{"compound": "(001) SrAg2GeS4 surface", "space_group": "I222", "system": "7.6 Å film", "method": "DFT-HSE06", "average distance from each atom to its closest neighbor [Å]": 2.407, "slab thickness between the outermost nuclei [Å]": 6.538, "separation of the closest pair of atoms [Å]": 2.221}
{"compound": "ZrTaCr2O8", "space_group": "Cmmm", "system": "neutral oxygen-site vacancy (next to 2 Cr and 1 Zr), 24-atom cell, from the pure elements", "method": "DFT-PBEsol", "E_form [eV]": 3.66}
{"compound": "Pt5Ag6", "space_group": "Cm", "system": "neutral Pt vacancy (next to 7 Ag and 5 Pt), 33-atom cell", "method": "MS0", "electronic DOS in a window of about ±0.4 eV centered on the Fermi energy [states/eV per atom]": 0.587}
{"compound": "(11-20) NaTl2CrCl6 surface", "space_group": "P-3m1", "system": "13.8 Å film", "method": "AM05", "ionization potential [eV]": 5.90}
{"compound": "NbWS2Te2", "system": "neutral tungsten-site vacancy in a sheet, 36-atom cell, from the pure elements", "method": "r2SCAN+SOC", "remark": "doubtful: it includes the strain energy of another functional's geometry", "E_form [eV]": 2.94}
{"compound": "(110) AuZn4Ga surface", "space_group": "P4/mmm", "system": "9.7 Å film", "method": "DFT-PBEsol", "surface energy per unit area [J/m2]": 0.59}
{"compound": "(001) CaPbO3 surface", "space_group": "Pnma", "system": "5.7 Å film", "method": "r2SCAN+rVV10", "E_vac − E_CBM [eV]": 4.18}
{"compound": "Ba2SeH2", "space_group": "P-3m1", "system": "neutral hydrogen-site vacancy, 30-atom cell", "method": "DFT-HSE06", "theoretical width of the largest electronic gap close to EF [eV]": 2.360, "theoretical energy separation between the highest filled and lowest empty states [eV]": 0.394, "total spin moment per cell [μB]": 1, "largest local magnetic moment (spin contribution) [μB]": 0.039}
{"compound": "Ta3V3SiGe2", "space_group": "P-62m", "method": "DFT-PBEsol", "net magnetization [μ_B/atom]": 0.22}
{"compound": "(001) ZrVGe surface", "space_group": "I4/mmm", "system": "7.2 Å film", "method": "mBEEF", "E_vac − EF [eV]": 3.06}
{"compound": "CrTaF6", "space_group": "P4/mmm", "method": "DFT-r2SCAN", "theoretical band gap Eg [eV]": 0.00}
{"compound": "MnRhTe", "space_group": "F-43m", "system": "(110) surface, 4.3 Å film", "method": "DFT-PBEsol", "average distance from each atom to its closest neighbor [Å]": 2.451, "slab thickness between the outermost nuclei [Å]": 2.631, "separation of the closest pair of atoms [Å]": 2.372}
{"compound": "Rb2NaHgF6", "space_group": "Fm-3m", "system": "silver on the mercury site, 1 in 4", "method": "DFT (LDA)", "remark": "doubtful: it includes the strain energy of another functional's geometry", "substitution energy [eV]": 0.47}
{"compound": "HgGa2Po4", "space_group": "I-42m", "system": "(101) surface, 5.5 Å film", "method": "DFT-HSE06", "E_vac − E_CBM [eV]": 3.65}
{"compound": "(001) Fe2Ir surface", "space_group": "Cmcm", "system": "4.0 Å film", "method": "DFT-r2SCAN", "remark": "not the ground state", "electronic DOS in a window of about ±0.2 eV centered on the Fermi energy [states/eV per atom]": 0.976, "spin polarization near EF [%]": -22.55, "largest local magnetic moment (spin contribution) [μB]": 3.053}
{"compound": "(001) Sc3Hf2N4 surface", "space_group": "C2/m", "system": "13.4 Å film", "method": "DFT-r2SCAN", "surface energy per unit area [J/m2]": 2.14}
{"compound": "La2Zn2In", "space_group": "P4/mbm", "system": "neutral La-on-In antisite, 30-atom cell, from the pure elements", "method": "DFT-PBEsol", "E_form [eV]": 1.56}
{"compound": "(110) NbVMo2 surface", "space_group": "Fm-3m", "system": "4.4 Å film", "method": "HISS+SOC", "E_vac − EF [eV]": 4.47}
{"compound": "IrRuPt8Ni2Si8", "space_group": "Pm", "method": "HISS+SOC", "remark": "doubtful: it includes the strain energy of another functional's geometry", "energy relative to the composition-weighted average of RuPt4NiSi4 and IrPt4NiSi4 in their Amm2 forms [meV atom⁻¹]": -0.611}
{"compound": "(100) Fr2MoOCl5 surface", "space_group": "I4mm", "system": "10.9 Å film", "method": "BEEF-vdW", "ionization potential [eV]": 5.71}
{"compound": "(11-20) Cd3Zn2SSe4 surface", "space_group": "R3m", "system": "8.3 Å film", "method": "DFT-r2SCAN", "E_vac − E_CBM [eV]": 4.05}
{"compound": "Cu10Sn3", "space_group": "P6_3/m", "system": "bismuth on the tin site, 1 in 6", "method": "DFT-HSE06", "electronic DOS in a window of about ±0.4 eV centered on the Fermi energy [states/eV per atom]": 0.189}
{"compound": "Y2Ni8InSnAl4", "space_group": "C2/m", "method": "DFT-r2SCAN", "electronic DOS in a window of about ±0.4 eV centered on the Fermi energy [states/eV per atom]": 0.613, "G_VRH [GPa]": 42.47, "aggregate Young's modulus Y (VRH) [GPa]": 110.2, "highest phonon frequency at q = 0 for the cell used in the calculation [cm⁻¹]": 363.9, "energy relative to the composition-weighted average of YNi4SnAl2 and YNi4InAl2 in their R-3m forms [meV atom⁻¹]": 0.425, "Poisson's ratio (Hill)": 0.298}
{"compound": "Al4Zr2C5", "space_group": "C2/m", "system": "Cu substituting for Al (site 2 of 2), 1 in 12", "method": "r2SCAN+rVV10", "electronic DOS in a window of about ±0.4 eV centered on the Fermi energy [states/eV per atom]": 0.251}
{"compound": "Au2Cu3Al2", "system": "(001)-oriented film, about 13 Å thick (on the ordered crystal's own axes), with In for the outermost Al", "method": "TASK", "electronic DOS in a window of about ±0.2 eV centered on the Fermi energy [states/eV per atom]": 0.277}
{"compound": "(100) Co2Pt surface", "space_group": "Pnma", "system": "5.1 Å film", "method": "HSE03", "remark": "doubtful: the cells may be in different spin or electronic states, so their differences needn't come from the stated change", "electronic DOS in a window of about ±0.2 eV centered on the Fermi energy [states/eV per atom]": 0.357, "spin polarization near EF [%]": -6.70, "largest local magnetic moment (spin contribution) [μB]": 2.296}
{"compound": "CaPt2ZnSi", "space_group": "P4/nmm", "system": "neutral Zn interstitial, 30-atom cell", "method": "r2SCAN+SOC", "electronic DOS in a window of about ±0.4 eV centered on the Fermi energy [states/eV per atom]": 0.385}
{"compound": "Cs2SnBr4I2", "space_group": "I4/mmm", "method": "DFT-PBEsol", "remark": "doubtful", "average ε∞": 4.162, "zero-frequency electronic refractive index (directional average)": 2.040}
{"compound": "(010) YSc5S6 surface", "space_group": "C2/m", "system": "16.5 Å film", "method": "DFT-PBEsol", "E_vac − EF [eV]": 3.13}
{"compound": "In4PAs2Sb", "space_group": "P-4m2", "method": "DFT-r2SCAN", "lattice constant a [Å]": 4.370, "length of lattice vector c [Å]": 12.30}
{"compound": "(010) ZrMnGe surface", "space_group": "Pnma", "system": "5.6 Å film", "method": "DFT-PBEsol", "average distance from each atom to its closest neighbor [Å]": 2.528, "slab thickness between the outermost nuclei [Å]": 3.862, "separation of the closest pair of atoms [Å]": 2.413}
{"compound": "Nb6CP2", "space_group": "C2/m", "system": "neutral niobium-site vacancy (3-fold site), 27-atom cell, from the pure elements", "method": "PET-OMAD-S (machine-learned potential)", "E_form [eV]": 2.70}